DFT results

AgAu$_2$ in Cmcm, orthorhombic, (100) face, 6.1 Å slab by PET-OMAD-S (machine-learned potential) → surface formation energy 1.21 J m⁻²
Fe$_6$MgP$_4$ in P-6m2, hexagonal, Zn$_{Fe}$ (11-fold site), 8.33% Zn doping by PBEsol+DMFT → largest screened d-shell local moment in the paramagnetic phase 0.941 Bohr magnetons, instantaneous d-shell moment (maximum over sites) 1.931 Bohr magnetons
Sc3Cu in Pnma, (010) surface, 8.7 Å film by HISS (remark: doubtful) → vacuum work function 3.29 eV
GaCrInF$_6$ in C2, monoclinic, neutral F$_{i}$, 27-atom host supercell by hybrid DFT (HSE06) → calculated maximum bandgap in the neighbourhood of the Fermi energy 3.334 eV, calculated ε(lowest unoccupied) − ε(highest occupied) 3.334 eV, total spin moment per cell 11 Bohr magnetons, largest local spin magnetic moment μ$_{spin}$ 3.318 Bohr magnetons
Zn$_5$CdS$_2$Se$_4$ in P1, triclinic, As$_{Se}$ (site 2 of 4), 1 in every 8 substituted by DFT (LDA) → energy of substitution 2.00 eV
Sb8Te3 in C2/m by r2SCAN+D3(BJ) → unit cell dimension a 7.465 Å, cell length b 4.310 Å, unit cell dimension c 21.66 Å
Mg$_3$SrC$_8$ in Cm, monoclinic by HSE12s → calculated band gap E$_g$ 3.62 eV
Hf2TiN2 in C2/m, (001) surface, 22.5 Å film by DFT-PBEsol → surface formation energy 2.48 J m⁻²
Bi$_2$Si$_3$O$_9$ in P6$_3$/m, hexagonal, Fe$_{Si}$, 1 in every 6 substituted by DFT-PBEsol → total spin moment per cell 4 Bohr magnetons, largest local spin magnetic moment μ$_{spin}$ 2.833 Bohr magnetons
AgBa$_2$ in I4/mmm, tetragonal, (101) face, 11.7 Å slab by N12 → electronic DOS in a window of about ±0.2 eV centered on the Fermi energy 1.155 states/eV per atom
MgSc2MnO6 in R-3, Na substituting for Mg, 1 in 4 by DFT (r2SCAN) → total spin moment per cell 11 Bohr magnetons, largest local spin magnetic moment μ$_{spin}$ 2.615 Bohr magnetons
Ga$_2$Pd$_3$Hf in P-3m1, trigonal, neutral v$_{Ga}$ (next to 6 Hf and 8 Pd), 36-atom host supercell by hybrid DFT (HSE06) → electronic DOS in a window of about ±0.4 eV centered on the Fermi energy 0.349 states/eV per atom
ZnAg$_2$F$_5$ in Cmcm, orthorhombic, (001) face, 15.9 Å slab by MS-B86bl (remark: doubtful: it includes the strain energy of another functional's geometry) → surface formation energy 0.13 J m⁻²
AlSb in F-43m, cubic, Na$_{Al}$, 1 in every 16 substituted by hybrid DFT (HSE06) → calculated maximum bandgap in the neighbourhood of the Fermi energy 1.488 eV, calculated ε(lowest unoccupied) − ε(highest occupied) 0.000 eV; vs observed: undoped AlSb (F-43m): band gap 1.58 eV (indirect)
InCaSrN in Cmcm, orthorhombic by DFT-PBEsol → electronic DOS in a window of about ±0.4 eV centered on the Fermi energy 0.365 states/eV per atom
NbHf$_5$B$_4$ in P4/m, tetragonal by hybrid DFT (HSE06) → V/N 14.3 Å³/atom